| Crystal | Space group | Functional | Remark | Result |
|---|---|---|---|---|
| Cu1 Ni4 Zr1 | F-43m | r2SCAN | - | G 90.2 GPa; tensile modulus 234 GPa; negative ratio of transverse to axial strain 0.30; density ρ 8.73 g/cm³; bulk modulus under hydrostatic loading 195 GPa; elastic anisotropy (universal index) 0.08 |
| In1 Pd4 Y5 | P4/mmm | r2SCAN | metallic, and in good metals electrons carry most of the heat | B/G 2.71; longitudinal elastic wave velocity (v_l) 4.23 km s⁻¹; shear-wave speed c_s 2.11 km s⁻¹; Debye velocity 2.36 km s⁻¹; Debye temp. 250 K; κ_min 0.59 W/m-K |